First-principles data

NaLi3(NO3)4 (R32) by r²SCAN + SOC → valence-band spin splitting Δ_v 0.00 meV, SOC-induced conduction-band spin splitting 0.00 meV
orthorhombic GeP₄Rb₂Zn₃ (C222) by r²SCAN + SOC → valence-band spin splitting Δ_v 0.00 meV, SOC-induced conduction-band spin splitting 0.00 meV
monoclinic C₁₅H₁₀CsNO₄ (P2₁) by r²SCAN + SOC → valence-band spin splitting Δ_v 0.00 meV, SOC-induced conduction-band spin splitting 0.00 meV
monoclinic C₃H₇N₃O₅ (C2/c) by r²SCAN + SOC → valence-band spin splitting Δ_v 0.00 meV, valence-band spin-splitting constant 0.00 eV Å, SOC-induced conduction-band spin splitting 0.00 meV, k-linear conduction-band spin-splitting coefficient 0.00 eV Å
Lu2Cu2O2SeS (P4mm) by r²SCAN + SOC → valence-band spin splitting Δ_v 0.00 meV, SOC-induced conduction-band spin splitting 0.00 meV
triclinic PS₄Sb (P1̄) by r²SCAN + SOC → valence-band spin splitting Δ_v 0.00 meV, valence-band spin-splitting constant 0.00 eV Å, SOC-induced conduction-band spin splitting 0.00 meV, k-linear conduction-band spin-splitting coefficient 0.00 eV Å
rhombohedral As₂Ga₂O₇Ra (R32) by r²SCAN + SOC → valence-band spin splitting Δ_v 2 meV, SOC-induced conduction-band spin splitting 10 meV
Ba4ZrTi3O12 (R-3m) by r²SCAN + SOC → valence-band spin splitting Δ_v 0.00 meV, valence-band spin-splitting constant 0.00 eV Å, SOC-induced conduction-band spin splitting 0.00 meV, k-linear conduction-band spin-splitting coefficient 0.00 eV Å